Au8Ag, (110) film, about 12 Å thick ({100} on the underlying cubic axes); PBEsol; workfunction 5.14 eV
CuSc3 (010) surface [Immm, No. 71], film 7.1 angstroms in thickness; HISS; workfunction 3.47 eV
Ba2Bi2In2P (010) surface [C2/m, No. 12], film 4.3 angstroms in thickness; HSE06; workfunction 3.36 eV
AsSb4Y5 (110) surface [I4/mmm, No. 139], film 12.1 angstroms in thickness; r2SCAN+rVV10; workfunction 4.09 eV
In2La3 (010) surface [Immm, No. 71], film 11.1 angstroms in thickness; HSE06; workfunction 4.06 eV
Zr3Zn4In2 [C2/m], (001) surface, 14.7 Å film; PBEsol; workfunction 4.20 eV
AlInSr6 (100) surface [I4/mmm, No. 139], film 5.7 angstroms in thickness; r2SCAN; workfunction 2.63 eV
In6Pd2Rh (10-10) surface [P-3m1, No. 164], film 7.8 angstroms in thickness; HSE06; workfunction 4.11 eV
AgHfPd2 (110) surface [P4/mmm, No. 123], film 12.0 angstroms in thickness; WC; workfunction 4.51 eV
NiAuSn3 [P21/c], (001) surface, 8.4 Å film; HSE06; workfunction 4.30 eV
Mg3Pt7, slab model of the (100) surface, approx. thickness: 14 Å, orientation: {110} (parent cubic basis), substitution: Cd for outermost Mg; HSE06; workfunction 4.51 eV
La4InGa3 [R-3m], (11-20) surface, 5.3 Å film; r2SCAN (remark: doubtful: the cells may differ in a second way, such as a distortion that only some of them made, so their differences needn't come from the stated change); workfunction 2.88 eV
Mo4NbW (100) surface [Cmm2, No. 35], film 6.3 angstroms in thickness; rev-vdW-DF2; workfunction 4.15 eV
SrZn, slab model of the (001) surface, with a thickness of about 12 Å; optB88-vdW; workfunction 1.59 eV
IrLa2Mg4Rh (010) surface [Amm2, No. 38], film 8.3 angstroms in thickness; r2SCAN; workfunction 3.24 eV
Pd2SbSr (100) surface [Pnma, No. 62], film 11.6 angstroms in thickness; MS-PBEl; workfunction 4.01 eV
Co8Ga [I4/mmm], (001) surface, 5.2 Å film; PBEsol; workfunction 4.78 eV
AlNZr3 (110) surface [Cmcm, No. 63], film 9.6 angstroms in thickness; PBEsol; workfunction 3.32 eV
Ni2PdZn3 (110) surface [P4/mmm, No. 123], film 5.9 angstroms in thickness; r2SCAN; workfunction 4.59 eV
Pb5S3SeTe [Imm2], (100) surface, 6.4 Å film; LDA (remark: doubtful); workfunction 4.58 eV
Mn2NbZr (110) surface [Fm-3m, No. 225], film 8.7 angstroms in thickness; r2SCAN; workfunction 4.01 eV
Ni2As [Fm-3m], (111) surface, 12.5 Å film; r2SCAN+rVV10; workfunction 4.87 eV
Nb3Ru5Ti2, slab model of the (100) surface, approx. thickness: 13 Å, orientation: {211} (parent cubic basis); PBEsol; workfunction 4.13 eV
Pd5V2 (001) surface [C2/c, No. 15], film 3.5 angstroms in thickness; HSE06 (remark: doubtful); workfunction 4.04 eV
InPt2Sc, slab model of the (110) surface, thickness ≈ 9 Å, Al substituted for the outermost In; PBEsol; workfunction 4.20 eV
Ca2Cu3 (11-20) surface [P-3m1, No. 164], film 8.2 angstroms in thickness; HSE06; workfunction 3.26 eV
Ca2Pd2Ga [C2/c], (100) surface, 4.8 Å film; rev-vdW-DF2; workfunction 3.12 eV
Ca2Pd6Sb [C2/m], (100) surface, 9.5 Å film; r2SCAN; workfunction 3.82 eV
C7Ta6W (100) surface [C2/m, No. 12], film 9.8 angstroms in thickness; r2SCAN; workfunction 3.75 eV
TaCo3 [P63/mmc], (0001) surface, 4.1 Å film; HSE03; workfunction 4.60 eV
GaIn2Sr4, slab model of the (10-11) surface, thickness t ≈ 14 Å (ordered-cell indices); BEEF-vdW; workfunction 3.04 eV
In4Sn5 [C2/m], (010) surface, 9.6 Å film; HSEsol; workfunction 4.11 eV